## CHCCHCHCHCC on the (100) surface of rhodium
optB88-vdW//rev-vdW-DF2 results
remark: the same calculation in rev-vdW-DF2 missed its lab check
ΔE_form (ref. CH4(g) and H2(g)): 6.16 eV

## TaI2/Al3Ta(110) (Al-terminated, Al precoverage 17.2 nm⁻²), 1.4 nm² cell
r²SCAN+rVV10//rev-vdW-DF2 results
remark: the same calculation in rev-vdW-DF2 missed its lab check on clean surfaces; the surface itself rearranges; an adsorbed state may be short-lived
E_form (ref. Ta(s), HI(g), H2(g)): -2.15 eV
weakening of adsorption relative to the clean surface (positive if weaker): 0.44 eV

## H at an interstitial site near the interface between (001)-oriented bixbyite In2O3 and an amorphous Al2O3 overlayer, 1.3 Å into the bixbyite In2O3 from interface 2, bonded to 1 O at charge +1, bonded to 1 In at charge -1, Fermi level at the VBM of bixbyite In2O3, against H2 molecules
HISS results
remark: one site in one model; its depth differs with its charge; not checked against measurements
ΔHf (q = -1): 5.51 eV

## self-trapped holes (a peroxide at charge +2) in amorphous Ga-Zn oxide (Ga:Zn = 1:1), on atoms within a few Å of an O site at the top of the valence band, originally bonded to Ga at 1.85 Å, Zn at 1.92 Å, Zn at 2.04 Å, Fermi level at the conduction band minimum, against the perfect film
DD-PBE0 results
remark: a learned potential made the glass; not checked against measurements, and a related check on crystals missed; one site in one model
charged-state formation energy (q = +2): 5.19 eV

## AlH(CH3) adsorbed on the CH3CH(CH3)O-precovered Al-terminated Al3Ti(110) surface (3.6 CH3CH(CH3)O/nm²), 1.4 nm² cell
r²SCAN+rVV10//rev-vdW-DF2 results
remark: the same calculation in rev-vdW-DF2 missed its lab check on clean surfaces; the layer rearranges into a higher form than its reference, and a lower one may exist
reaction energy for formation from Al(s) and CH4(g): -0.46 eV
weakening of adsorption relative to the clean surface (positive if weaker): -0.24 eV

## SiH2Cl adsorbed on Si-terminated tetragonal WSi2(112) precovered with 8.0 Cl per nm², 1.24 nm² cell
r²SCAN+rVV10//rev-vdW-DF2 results
remark: the same calculation in rev-vdW-DF2 missed its lab check on clean surfaces; the surface itself rearranges; the layer rearranges into a higher form than its reference, and a lower one may exist; the layer has a lower arrangement that the search missed; may include a further rebuilding of the surface
ΔE_form with SiH4, HCl and H2 gases as the energy reference: -1.16 eV
weakening of adsorption relative to the clean surface (positive if weaker): 0.64 eV

## COOH adsorbate on Ru(10-15) with a preadsorbed chd density of 1.2 nm⁻², 1.69 nm² cell, chd: 1,3-cyclohexadiene
RPBE//rev-vdW-DF2 results
remark: the same calculation in rev-vdW-DF2 missed its lab check on clean surfaces
ΔE_form with H2O, CH4 and H2 gases as the energy reference: 1.57 eV

## surface-bound SiHCH3 on (210)-oriented HfSi (silicon termination, axial lengths b < c < a)
rev-vdW-DF2 results
remark: this method missed its lab check
ΔE_form with CH4, SiH4 and H2 gases as the energy reference: -0.54 eV

## Al-terminated Ni2Al3(10-11) with an adsorbed P atom
RPBE//rev-vdW-DF2 results
remark: the same calculation in rev-vdW-DF2 missed its lab check
ΔE_form (ref. PH3(g) and H2(g)): -1.81 eV

## self-trapped holes (a peroxide at charge +2) in amorphous In-Zn oxide (In:Zn = 5:1), on atoms within a few Å of an O site at the top of the valence band, originally bonded to In at 2.16 Å, In at 2.16 Å, In at 2.25 Å, In at 2.49 Å, Fermi level at the conduction band minimum, against the perfect film
DD-PBE0 results
remark: a learned potential made the glass; not checked against measurements, and a related check on crystals missed; a single hole may be bound too weakly; one site in one model
charged-state formation energy (q = +1): 1.63 eV

## atomic Ir adsorbate on Si-terminated IrSi(011), indexed with b < a < c, with a preadsorbed F density of 5.1 per nm², 1.57 nm² cell
optB88-vdW//rev-vdW-DF2 results
remark: the same calculation in rev-vdW-DF2 missed its lab check on clean surfaces; the surface itself rearranges
formation energy against Ir(s): 1.13 eV
weakening of adsorption relative to the clean surface (positive if weaker): 0.03 eV

## O-vacancy defect near the interface between HfO2 and Ge(001), 3.5 Å into the amorphous HfO2 from interface 2, the lower (001) face of Ge against HfO2, at a site bonded to 3 Hf, Fermi level at the VBM of Ge, against O2 molecules
HISS results
remark: one site in one model; a lower structure may be missing; not checked against measurements
ΔHf (q = +2): 2.17 eV